A surface Zn atom (bonded to 3 O, and to N of the adsorbate; 0.1 Å below the adsorbate-free surface's top heavy atom) beside the adsorbed product of the step SiH(NMe2)3 → SiH(NMe2)2* + NMe2* on clean wurtzite ZnO(10$\bar{1}$0) (coverage 0.75 per nm²) was studied in PBEsol ΔSCF on r2SCAN+rVV10 geometries (remark: its lab check passed, but had no case like this; its calibration, in a metal, may not carry over; the product may have lower forms), where its Zn 2p3/2 core ionization energy (relative to the vacuum level of the surface with no adsorbate, calibrated using one experimental peak) equals 1027.05 eV.